formula & symmetry & system & functional & remark & result \\
\hline
TaCl5 adsorbed on Si(110), with one H on each top Si atom & - & coverage 0.80 per nm², intact & r2SCAN+rVV10 & not checked against measurements & ΔE_ads (negative means binding) -0.46 eV \\
α-cristobalite SiO2(101) surface with 4.9 single silanol groups per nm² & - & C atom (in C8H21HfN2; bonded to 2 H, N and C; C-N 1.46 Å, C-C 1.53 Å; one of 3 alike) of the adsorbed product of the step O-Hf(NEt2)3* → O-HfH(NEt2)2* + EtN=CHMe (earlier: Hf(NEt2)4 binds at O-H and loses NEt2 as HNEt2), 0.61 nm⁻² coverage & HSE06 ΔSCF on r2SCAN+rVV10 geometries & its lab check passed, but had no case like this; the product may have lower forms & C 1s core-electron binding energy (CEBE) from the adsorbate-free substrate's vacuum level on a scale anchored to one measured line 290.59 eV \\
aluminum & Fm-3m & Ru substituting for Al at the unstable stacking fault for 1/6[11-2] slip on (111) & PBEsol on r2SCAN geometries & not checked against measurements & E_seg at the site nearest the fault plane, negative for binding 0.140 eV; E_seg at the most stable site near the fault, negative for binding -0.053 eV \\
the aqueous cleavage of the Si-O bond of Si(OSiH3)2(OH)-OSiH3 (a cluster model of SiO2) by water (helped by HF) & - & 3 further explicit waters, etchant at 1 mol/L, associative path & PBE0-D3(BJ)/SMD//B3LYP-D4 & this method missed its lab check & ΔG‡ at 25 °C (maximum rise in G from the reactants or any prior minimum) 85.3 kJ mol⁻¹; base-10 logarithm of the per-bond Eyring rate in s⁻¹ at 25 °C and an etchant concentration of 1 mol L⁻¹ -2.1 \\
amorphous In-Ga oxide (In:Ga = 3:1) & - & O atom (bonded to 1 In and 2 Ga; 3.41 Å from the defect) at an O vacancy holding two H (charge 0; as two H on metals; the missing O was bonded to 1 In and 2 Ga; nearest metals Ga at 1.9 Å, Ga at 2.0 Å, In at 2.3 Å, In at 3.2 Å and Ga at 3.2 Å) & r2SCAN & such values missed their lab check; a learned potential made the glass & ¹⁷O quadrupole coupling C_Q (eQV_zz/h) 6.12 MHz; asymmetry parameter of the nuclear quadrupole interaction 0.18 \\
AlOF in the amorphous phase & - & reaction AlH2* + F* + SiH4(g) → AlH3* + SiH3F(g) at a top Al atom (originally bonded to 4 F and 2 O), with surface reconstruction, 1.39 nm² surface cell & HSE06-D3(BJ)//r2SCAN+rVV10 & not checked against measurements; a state may be metastable; one site of one small amorphous model & ΔE_rxn for the ligand-uptake step 2.18 eV \\
Y-substituted perovskite SrHfO3 (1 Y_Hf + 1 H_i per 8 f.u.) & - & 0 K clamped monodomain response, lowest-energy atomic arrangement found, zero-stress geometry in P1, axes apc ≤ bpc ≤ cpc & PBEsol & the same calculation in r2SCAN+rVV10 missed its lab check; the cell is polar, so this may be a frozen ferroelectric's response & mean static relative permittivity 31.4; a-axis static dielectric constant 30.2; total (electronic + ionic) dielectric constant along b 31.0; c-axis static dielectric constant 33.2 \\
the reaction HCHO* → CH2* + O* on Ni(111) & - & - & RPBE//rev-vdW-DF2 & - & reaction barrier measured from the adsorbed reactant 0.95 eV; transition-state energy referenced to the vapor-phase reactant 0.72 eV \\